Q: What does HISS give for interstitial hydrogen near the interfaces of SiO2 with the two polar faces of Al0.25Ga0.75N (3.6 Å from interface 2 into the amorphous SiO2 layer, N-polar Al0.25Ga0.75N(000-1) in contact with a-SiO2, +1 charge state bonded to 1 O, -1 charge state bonded to 1 Ga) (remark: one site in one model; includes a wider rearrangement of the stack; the same calculation in HSE06 missed its lab check)?
A: The defect transition level (+1/-1) above EV of Al0.25Ga0.75N is 3.69 eV.

Task: estimate the r²SCAN+rVV10 result for the Pt(111)/w-Al0.67Sc0.33N(0001)/Pt(111) capacitor in short circuit (8 cation planes thick, ordered alloy with zigzag chains of the rarer cation, fcc Pt strained to fit the film, abrupt single-domain model, with Ga in place of all the outermost cations at its top interface, polarized toward the top interface) (remark: the same calculation in HSE06 missed its lab check).
Answer: electron injection barrier at the electrode from which the polarization points away 1.79 eV, electron Schottky barrier height with polarization pointing toward the interface 2.29 eV, hole Schottky barrier height with polarization pointing away from the interface 1.50 eV and Φp (P pointing toward the interface) 1.00 eV

Q: What does r2SCAN meta-GGA give for an O atom (bonded to 3 Ga and 1 Zn at 1.83 to 2.13 Å) in amorphous gallium zinc oxide with an atomic Ga:Zn ratio of 5:1 (quenched, defect-free, sample ID 6) (remark: such values missed their lab check; a learned potential made the glass)?
A: The ¹⁷O quadrupole coupling C_Q (eQV_zz/h) is -2.22 MHz and the electric-field-gradient (EFG) asymmetry η is 0.64.

Task: estimate the transition-state theory with Eckart tunneling on ωB97M-V//ωB97X-D3(BJ) result for the gas-phase abstraction Pt(CH3)2(cod) + Br → Pt(CH2)(CH3)(cod) + HBr (cod: 1,5-cyclooctadiene) (remark: not checked against measurements).
Answer: log10 P_rxn (per collision, T = 100 °C, high-pressure limit) -5.3, log10 P_rxn (per collision, T = 200 °C, high-pressure limit) -4.5, log10 P_rxn (per collision, T = 300 °C, high-pressure limit) -4.1 and log10 P_rxn (per collision, T = 400 °C, high-pressure limit) -3.8

Q: What does HSE06 hybrid DFT give for O-site F (F_O) in α-quartz germanium dioxide (overall spin moment 1 μB when the defect charge is 0, 0 μB when it is -1, metastable arrangement when it is 0) (remark: one charge is never the lowest (negative U); it has rearranged away from the named sites; one vibration describes it poorly; such barriers missed their lab check, and real ones can be far lower)?
A: The classical electron capture barrier at charge 0 from the configuration coordinate diagram is 0.11 eV and the Marcus activation energy for electron capture by the defect in charge state 0 is 0.03 eV.

Task: estimate the r2SCAN meta-GGA result for a Ga atom (bonded to 4 O; 3.36 Å from the defect) at interstitial H (charge -1; as H on metal; nearest metals Ga at 1.7 Å, In at 1.9 Å, In at 2.4 Å, Ga at 2.9 Å and Ga at 3.4 Å) in amorphous indium gallium oxide with an atomic In:Ga ratio of 1:2 (remark: such values missed their lab check; a learned potential made the glass; usually not the lowest form at this charge).
Answer: C_Q(⁷¹Ga) 22.3 MHz and electric-field-gradient (EFG) asymmetry η 0.29

Q: What does transition-state theory on RPBE with r²SCAN+rVV10's prefactor give for one adsorbed S atom on an Ta(110) substrate (remark: the same calculation in r2SCAN+rVV10 missed its lab check on barriers)?
A: The single-path hopping rate in the most favourable direction at 25 °C is 76 s⁻¹, the single-path hopping rate in the most favourable direction at 100 °C is 10000 s⁻¹, the single-path hopping rate in the most favourable direction at 250 °C is 2.9e+06 s⁻¹ and the single-path hopping rate in the most favourable direction at 400 °C is 6.5e+07 s⁻¹.

Task: estimate the transition-state theory on RPBE with r²SCAN+rVV10's prefactor result for one adsorbed Pt atom on an Os(0001) substrate (remark: the same calculation in r2SCAN+rVV10 missed its lab check on barriers).
Answer: single-path hopping rate in the most favourable direction at 25 °C 1e+07 s⁻¹, single-path hopping rate in the most favourable direction at 100 °C 1.2e+08 s⁻¹, single-path hopping rate in the most favourable direction at 250 °C 2e+09 s⁻¹ and single-path hopping rate in the most favourable direction at 400 °C 9.3e+09 s⁻¹

Q: What does ωB97X-D3(BJ) give for the gas-phase oxidative addition Ir(acac)(CO)2 + GeH4 → IrH(GeH3)(acac)(CO)2 (acac: acetylacetonate)?
A: The entropy change of the reaction at 298 K and 1 bar is -133.3 J/(mol K) and the ΔZPE of reaction is 5.7 kJ/mol.

Task: estimate the HSE06-D3//r²SCAN+rVV10 result for C2H6 on fluorinated bixbyite In2O3(111) (3.4 bridging F/nm²) (undissociated, 0.56 molecules/nm²) (remark: not checked against measurements).
Answer: adsorption energy E_ads (negative = exothermic) -0.45 eV

Task: estimate the r²SCAN+rVV10 result for Al_4 on clean C54 TiSi2(001) (remark: the thin slab distorts; the surface is metastable, as it has a lower form; this method missed its lab check; reactions weren't searched for, so a lower one may exist).
Answer: energy of the configuration with broken surface bonds relative to the lowest-energy intact one -0.04 eV

Task: estimate the harmonic transition-state theory on optB88-vdW//rev-vdW-DF2 result for the reaction Al(EtCp)I* → Al(EtCp)* + I* on Al-terminated NiAl(100) (remark: the same calculation in rev-vdW-DF2 missed its lab check on barriers; an adsorbate's ring lies on the surface, and has nearly left its metal; close to its periodic image, so may depend on the cell's size).
Answer: log10 of the rate constant of the forward reaction in s⁻¹ at 200 °C 10.9, log10 of the rate constant of the forward reaction in s⁻¹ at 300 °C 11.3, log10 of the rate constant of the forward reaction in s⁻¹ at 400 °C 11.5 and 300 °C reverse rate constant per site at unit coverages, log10(k/s⁻¹) 8.4

Q: What does LAK on r²SCAN geometries give for a Zn atom (bonded to 4 O; 1.87 Å from the defect) at an O vacancy (charge +2; the missing O was bonded to 4 Zn; nearest metals Zn at 1.9 Å, Zn at 2.0 Å, Zn at 2.3 Å, Zn at 2.4 Å and Ga at 2.9 Å) in amorphous gallium zinc oxide with an atomic Ga:Zn ratio of 1:5 (remark: such values missed their lab check; a learned potential made the glass)?
A: The C_Q(⁶⁷Zn) is -29.2 MHz.

Task: estimate the harmonic transition-state theory on optB88-vdW//rev-vdW-DF2 result for the reaction Ir(EtCp)(chd)* + O* → Ir(cyclo[C(CHCH3)CHCHCHCH])(chd)* + OH* on Ir(211) precovered with 7.7 O per nm² (1.82 nm² cell, chd: 1,3-cyclohexadiene) (remark: the same calculation in rev-vdW-DF2 missed its lab check on clean surfaces' barriers; an adsorbate's ring lies on the surface, and has nearly left its metal; may be too fast, as any rise to the separated fragments isn't counted).
Answer: log10 k_fwd (s⁻¹ per site, unit coverages) at 200 °C -1.5, log10 k_fwd (s⁻¹ per site, unit coverages) at 300 °C 1.1 and log10 k_fwd (s⁻¹ per site, unit coverages) at 400 °C 2.9

Q: What does ωB97M-V//ωB97X-D3(BJ) give for the gas-phase ligand exchange Cu(dmap)2 + AlCl3 → Cu(dmap)Cl + Al(dmap)Cl2 (dmap: 1-dimethylamino-2-propoxide) (remark: not checked against measurements)?
A: The ΔHr(T = 298 K) is -124.0 kJ/mol, the reaction free energy ΔG at 100 °C and 1 bar is -132.6 kJ/mol, the reaction free energy ΔG at 200 °C and 1 bar is -135.0 kJ/mol, the reaction free energy ΔG at 300 °C and 1 bar is -137.3 kJ/mol and the reaction free energy ΔG at 400 °C and 1 bar is -139.7 kJ/mol.

Task: estimate the r²SCAN+rVV10 result for an unsupported (112) nanosheet comprising 8 cationic layers of t-HfO2 (P42/nmc) (hkl in the 3.6 × 3.6 × 5.2 Å cell setting, 3 HCl/36 Å² adsorbed on each face) (remark: not checked against measurements; it may have no barrier to the lower form; sensitive to the arrangement of H; only metastable).
Answer: mean length of the bonds from μ_3-OH to cations on the lower-vacuum-level face 2.25 Å, average Bader charge q(OH) at sites with 3 nearest-neighbour cations on the face of lower vacuum level -0.69 e, average bond length of H2O bonded to 1 cation on the surface with the lower vacuum level 2.20 Å and ⟨q_Bader⟩ for H2O coordinated by 1 cation on the lower-E_vac surface -0.01 e

Q: What does r²SCAN-D4/SMD//B3LYP-D4 give for the aqueous cleavage of the Si-N bond of SiF2-NH in the ring SiF2NH(SiH2NH)3 (a cluster model of silicon nitride) by water (3 further explicit waters, in pure water, associative path) (remark: this method missed its lab check; the change with temperature is unreliable; ωB97M-V's Si-N barriers are far below those from measured etch rates)?
A: The common logarithm of the transition-state theory (TST) rate per bond per second in pure water at 80 °C is 6.0 and the common logarithm of the transition-state theory (TST) rate per bond per second in pure water at 160 °C is 5.7.

Task: estimate the rev-vdW-DF2 on r²SCAN+rVV10 geometries result for the reaction Ge-Ge + H2 → Ge-H + H-Ge of one molecule with one Ge-Ge bond in GeSe (amorphous) (for the bond with the lowest-lying transition state identified) (remark: barely checked against measurements; a learned potential made the glass; probably about 0.2 eV too low, to judge by coupled cluster on molecules).
Answer: barrier height from the molecule's lowest-energy configuration adjacent to the bond 0.31 eV

Q: What does LDA on r²SCAN+rVV10 geometries give for a shorted capacitor of wurtzite Al0.75Y0.25N (0001) between Ni(111) electrodes (8 cation planes thick, ordered alloy with zigzag chains of the rarer cation, fcc Ni strained to fit the film, abrupt single-domain model) (remark: the same calculation in HSE06 missed its lab check)?
A: The electron injection barrier at the electrode from which the polarization points away is 1.20 eV, the electron Schottky barrier height with polarization pointing toward the interface is 1.56 eV, the hole Schottky barrier height with polarization pointing away from the interface is 1.57 eV and the Φp (P pointing toward the interface) is 1.22 eV.

Task: estimate the ωB97M-V/SMD//B3LYP-D4 result for the fifth intermediate in the aqueous cleavage of the Si-N bond of SiF3-N(SiH3)2 (a cluster model of silicon nitride) by H3PO4 (2 further explicit waters, etchant at 1 mol/L, associative path; at this point: adduct).
Answer: Si-N WBO (bond to leaving group) 0.46, IAO net charge q(Si) of the central atom 1.92 e and charge of the departing N atom in the intrinsic atomic orbital basis -1.08 e

Q: What does transition-state theory on r²SCAN+rVV10 give for isolated Ru(ads) on biaxially strained Pt(111) (ε = −1.5%, compressive) (remark: not checked against measurements)?
A: The single-path hopping rate in the most favourable direction at 25 °C is 1e+09 s⁻¹, the single-path hopping rate in the most favourable direction at 100 °C is 5e+09 s⁻¹, the single-path hopping rate in the most favourable direction at 250 °C is 3e+10 s⁻¹ and the single-path hopping rate in the most favourable direction at 400 °C is 8e+10 s⁻¹.

Task: estimate the r²SCAN molecular dynamics result for one impact of a neutral 25 eV Ar atom on rearranged form of amorphous SiO2 with OH (incident along the normal, on a line that passes 1.06 Å from O 2.2 Å below the top and 1.50 Å from Si 2.4 Å below the top, slab at 0 K) (remark: the total energy wasn't well conserved; one trajectory, not a mean; a learned potential made the glass).
Answer: final kinetic energy of the remaining atoms after 293 fs 9.31 eV, end-of-run PE gain (after 293 fs) 7.44 eV and time-integrated power lost through damping to the surrounding solid at the end of the 293 fs trajectory 6.27 eV

Q: What does DFT (PBEsol) give for diffusion of the Ti vacancy along the Σ11 (113)[1-10] symmetric tilt grain boundary in rock-salt TiN (remark: not checked against measurements; not relaxed in its magnetic state)?
A: The E_seg relative to the same defect in bulk TiN (negative = bound) is -0.39 eV.

Task: estimate the LAK on r²SCAN geometries result for an O atom (bonded to 1 In and 2 Ga; 3.88 Å from the defect) at an O vacancy (charge +2; the missing O was bonded to 1 In and 2 Ga; nearest metals Ga at 2.1 Å, Ga at 2.2 Å, In at 2.8 Å, In at 3.4 Å and In at 3.5 Å) in a-In–Ga–Zn–O with cation ratio In:Ga:Zn = 3:1:1 (remark: such values missed their lab check; a learned potential made the glass).
Answer: ¹⁷O quadrupole coupling C_Q (eQV_zz/h) 4.13 MHz